DFT results

Compound; Symmetry; System; Theory; Density of electronic states g(E) within roughly 0.4 eV on either side of the Fermi level [states/eV per atom]
SnSi3; P3m1; on the lattice of GeSi3; TASK; 0.074